DFT results

When atomic H adsorbed on Si-terminated C54-TiSi2(111) precovered with 6.6 I per nm² (supercell area of 1.36 nm²) is calculated with RPBE//rev-vdW-DF2 (remark: the same calculation in rev-vdW-DF2 missed its lab check on clean surfaces; the surface itself rearranges), the formation energy referenced to gas-phase H2 is 0.20 eV and the adsorption energy difference from the bare surface (positive if weaker) is 0.33 eV. When Ni(C2H4)Cl* on Al-terminated Ni2Al3(10-11) is calculated with RPBE//rev-vdW-DF2 (remark: the same calculation in rev-vdW-DF2 missed its lab check; a bond is so stretched that an adsorbate may be little more than its pieces), the formation energy ΔE_f with respect to solid nickel and gaseous CH4, HCl and H2 is -0.33 eV. When an interstitial N2 molecule in amorphous Ga-Zn oxide (Ga:Zn = 1:5) (at a site beside a void where it rests at charge 0 as an N2 molecule, with N bonded to no metal, and N bonded to Zn at 2.44 Å, Fermi level at the conduction band minimum, against N2 gas) is calculated with DD-PBE0 (remark: a learned potential made the glass; not checked against measurements; without dispersion; one site in one model), the energy required to form the defect in charge state 0 is 1.45 eV. When Al(C2H5)Br adsorbed on Al-terminated D023-ZrAl3(110) is calculated with optB88-vdW//rev-vdW-DF2 (remark: the same calculation in rev-vdW-DF2 missed its lab check), the formation energy ΔE_f with respect to solid aluminum and gaseous HBr, CH4 and H2 is -1.14 eV.